DFT results

Task: estimate the r2SCAN+rVV10 result for the reaction HF(g) → HF(surface, split or whole) on initially bare Si(100), with buckled dimers (p(2×2)), after adsorbing 5.1 HF per nm² (1.18 nm² cell) (remark: this method missed its lab check on metals; a rebuilt layer, which a real surface needn't reach).
Answer: mean reaction energy between zero coverage and this coverage -2.70 eV and mean reaction energy between 3.4 nm⁻² and this coverage -1.77 eV

Q: What does PBEsol on HSE06 geometries give for the point defect N_{i} in cubic diamond (carbon) (charge 0, spin 1/2, about C2v symmetry, nucleus: C with 4 C at 1.56 to 1.60 Å, 2.54 Å from the atom with the most spin, mean of 2 alike)?
A: The A_iso(¹³C) is 10.3 MHz, the dipolar part of the ¹³C hyperfine interaction, (A∥ − A_iso)/2 is 0.99 MHz and the atomic spin population (Voronoi partitioning) is 0.010 electrons.

Task: estimate the HSE06 on r2SCAN geometries result for an O atom (neighbours Ga at 1.88 Å (which has 3 O), In at 2.10 Å (6 O), In at 2.24 Å (6 O); 3.44 Å from the defect) at an O vacancy (charge +1; the missing O was bonded to 1 In, 1 Ga and 1 Zn; nearest metals Ga at 1.9 Å, Zn at 2.0 Å, In at 2.9 Å, Ga at 3.1 Å and Ga at 3.2 Å) in non-crystalline In–Ga–Zn oxide with [In]:[Ga]:[Zn] = 1:2:1 (remark: not checked against measurements; a learned potential made the glass; this form is never the stable one in HSE06).
Answer: ¹⁷O isotropic hfcc -53.4 MHz, smallest-magnitude principal value of the ¹⁷O hyperfine tensor -39.5 MHz, ¹⁷O hyperfine tensor eigenvalue of second-largest magnitude -39.8 MHz and largest-magnitude ¹⁷O A-tensor principal component -80.8 MHz

Q: What does PBE0-D3(BJ)//ωB97X-D3(BJ) give for the gas-phase ion-pair formation e⁻ + SiF2(NHtBu) → SiF(NHtBu)⁺ + F⁻ + e⁻ (remark: not checked against measurements)?
A: The thermochemical onset at 0 K is 9.82 eV.

Q: What does DD-PBE0 on HSE06 geometries give for the H_{i}-Zn_{Ga} associate in IGZO (InGaZnO4) in P2/m, #10 (Ga/Zn row ordering, +1 charge state, spin-1/2, near-C1 symmetry)?
A: The N↑ − N↓ summed over all Ga atoms is -0.01 electrons, the N↑ − N↓ summed over all H atoms is 0.00 electrons, the N↑ − N↓ summed over all In atoms is -0.01 electrons, the N↑ − N↓ summed over all O atoms is 1.00 electrons and the N↑ − N↓ summed over all Zn atoms is 0.02 electrons.

Q: What does r2SCAN on r2SCAN+rVV10 geometries give for one NO molecule in densified a-SiO2 (most favorable site in one cell, center to nearest glass atom 2.96 Å before insertion, shortest contact after insertion 2.88 Å for N–O) (remark: not checked against measurements; the glass is a bond-switching model; the search can miss sites where the gas takes an electron or reacts)?
A: The insertion energy (from the gas phase, negative when bound) is -0.10 eV.

Task: estimate the HSE06 result for Zn on Sb's site in orthorhombic Sb2Se3 in Pnma (on the 4c site with 6 Se neighbours at a mean 2.95 Å) (remark: not checked against measurements).
Answer: highest stable defect charge state 1 e and minimum stable charge q_min -1 e

Task: estimate the LC-ωPBE-D3(BJ)/SMD//B3LYP-D4 result for the reaction Si(SiH3)2(OH)-SiH3 + HF2⁻ (Si-Si cleavage, aqueous, Si cluster model) (4 additional explicit H₂O, etchant at 1 mol L⁻¹, associative reaction path) (remark: this method missed its lab check).
Answer: ΔGRC relative to isolated reactants (T = 25 °C) 22.9 kJ/mol, G(TS1) − ΣG(isolated reactants) at 25 °C (Si–F bond formation and 2 H transfers) 58.8 kJ/mol, free energy of intermediate 1 (adduct) at 25 °C with respect to the separated reactants 43.0 kJ/mol, free energy of intermediate 2, with the bond cleaved and a new group on the centre, relative to the isolated reactants at 25 °C 85.3 kJ/mol, TS3 Gibbs energy vs. free reactants (2 H transfers, 25 °C) 85.2 kJ/mol and Gibbs free energy of the product complex relative to the separated reactants at 25 °C -70.2 kJ/mol